First-principles data

TaNi₁₄Sn (P4/mmm, No. 123) was studied in r2SCAN meta-GGA, where its electrons per atom (filled shells, Ta 5d) equals 4.1, its band centre from the Fermi level (filled shells, Ta 5d) equals -3.51 eV, its electrons per atom (filled shells, Ni 3d) equals 8.8, its band centre from the Fermi level (filled shells, Ni 3d) equals -2.23 eV, its electrons per atom (filled shells, Sn 5s) equals 1.4 and its band centre from the Fermi level (filled shells, Sn 5s) equals -9.19 eV. Within HSE06 hybrid DFT, SrZnCo(PO₄)₂ (P1̄, No. 2) is found to have a calculated least direct gap of 4.72 eV. V₃Ir₂Pt (P4/mmm, No. 123) was studied in r2SCAN meta-GGA, where its unscreened plasma energy of free electrons equals 5.27 eV, its least unscreened plasma energy over polarisations equals 4.57 eV, its lowest plasmon equals 12.53 eV, its sunlight absorbed by an opaque piece equals 37 %, its daylight through a 10 nm film equals 11 % and its width of hyperbolic range equals 0.00 eV. Within r2SCAN+U, FeSb₃(PO₄)₄ (Pm, No. 6) is found to have a log moment slope with log volume of 0.01 and a hydrostatic bulk modulus of 36.6 GPa. NaBiMoReO₈ (I4̄, No. 82) was studied in HSE06 hybrid DFT, where its calculated band gap equals 1.63 eV. Li₂TlInCl₆ (R3̄, No. 148) was studied in HSE06 hybrid DFT, where its calculated least direct gap equals 4.59 eV, its calculated band gap with spin-orbit coupling equals 4.44 eV and its calculated least direct gap with spin-orbit coupling equals 4.51 eV. CsInVBr₆ (P312, No. 149) was studied in r2SCAN+U+rVV10, where its volume equals 36.8 Å³ per atom. Within r2SCAN meta-GGA, Sr2Ag3Ga (Fmmm) is found to have a volume of 26.5 Å³ per atom.